C18H14CuN8 (space group P-1); r²SCAN+rVV10; modulus of rigidity (G): 3.7 GPa; modulus of elasticity in tension: 10.0 GPa; Poisson ratio: 0.35; ρ: 1.55 g/cm^3; bulk modulus B: 8.4 GPa; AU: 12
SrAgAlGe2 (space group I-4m2); r2SCAN meta-GGA; volume-normalised absorption cross-section of a small spherical particle in water over 400–700 nm: 10 μm²/μm³; volume-normalised absorption cross-section of a small spherical particle in water over 700–1350 nm: 6.6 μm²/μm³
VMn5Ga4 (space group P4/mmm); r2SCAN meta-GGA; V magnetic moment: -1.83 Bohr magnetons
Sr4MoO6 (space group C2/c); HSE06 hybrid DFT; theoretical electronic band gap: 1.81 eV
Mg6RhSb2 (space group P-62m); r2SCAN meta-GGA; dNN(Mg–Rh): 2.71 Å; dNN(Mg–Sb): 2.88 Å
Ti2MoB2 (space group P4/mbm); r2SCAN meta-GGA; CIE 1976 lightness: 75; color coordinate a*: 1; color parameter b*: -2; chroma C*: 2
Ba3TeO6 (barium orthotellurate) (space group P21/c); HSE06 hybrid DFT; theoretical Eg^dir: 5.30 eV; theoretical band gap including spin-orbit coupling: 5.19 eV; theoretical minimum direct band gap with spin-orbit coupling: 5.31 eV
In2ZrBr6 (space group P4/mnc); r²SCAN+rVV10; indium 5s occupation number per atom: 2.0; DOS-weighted average of E − E_VBM over occupied In 5s states: -2.09 eV; indium 5p occupation number per atom: 0.7; zirconium 4d occupation number per atom: 2.5; bromine 4p occupation number per atom: 5.3; DOS-weighted average of E − E_VBM over occupied Br 4p states: -2.08 eV